At the DD-RSH-CAM level, Rb2PtS2 (Immm, #71) shows a theoretical minimum direct energy gap of 3.821 eV.

At the evGW0@r2SCAN level, Ga3Al2AsSb4 (Imm2) (+0.75% uniaxial strain along [010]) shows a theoretical minimum direct energy gap of 1.158 eV.

According to GGA-PBEsol, SrCa2As2 (P-3m1, #164) has a theoretical minimum direct energy gap of 1.735 eV.

According to GGA-PBEsol, BiMoN3 (Cmcm, #63) (-1% isotropic strain within the (001) plane) (remark: doubtful: the gap is so narrow that the bands may be crossed or inverted) has a theoretical minimum direct energy gap of 0.982 eV.